monoclinic PbSi5 in P21/m | PET-OMat-S (machine-learned potential) | volume: 23 Å³/atom
CeAuGe in P63mc | TM | magnetic moment: 0.3 μB/atom
orthorhombic ordered TiIrSi0.5Ge0.5 in Pmn21 | r2SCAN | density of states within about 0.4 eV of the Fermi level: 0.628 states/eV per atom
Zr6Ga2CN in C2/m, 1 + 1 superlattice | r2SCAN | calculated band gap: 0.0 eV